Calculated properties

When a neutral Sn vacancy in a sheet of Sn2ZrPtS4Se4 (36-atom cell, from the pure elements) is calculated with PBEsol, the defect formation energy is 3.04 eV.

When V_O^0 (site 1 of 3) in Ru4Pb4O13 [I-4m2] (42-atom supercell, elemental reference states) is calculated with SevenNet-l3i5 (machine-learned potential), the defect formation energy is 2.99 eV.

We ran r2SCAN on a neutral Ta interstitial in M'-YTaO4 [P2/c] (24-atom cell, from the pure elements) (remark: doubtful: it includes the strain energy of another functional's geometry) and found that its defect formation energy is 5.29 eV.

When a neutral Cu interstitial in WSeTe [Cm] (24-atom cell, from the pure elements) is calculated with rVV10, the defect formation energy is 1.75 eV.

When V_Si^0 in WMoCSi [P3m1] (36-atom supercell, elemental reference states) is calculated with PBEsol, the defect formation energy is 1.70 eV.

We ran PBE+D3(BJ) on a neutral Se-on-Ti antisite in TiSnS3Se [P3m1] (24-atom cell, from the pure elements) and found that its defect formation energy is 4.41 eV.

When a neutral O vacancy (next to 1 Ge, 1 Si and 1 Sn) in SnGe2SiO8 [P2] (24-atom cell, from the pure elements) is calculated with PBEsol, the defect formation energy is 4.04 eV.

We ran PBE on O_i^0 in WMoN2 [P63/mmc] (32-atom supercell, elemental reference states) and found that its defect formation energy is 2.71 eV.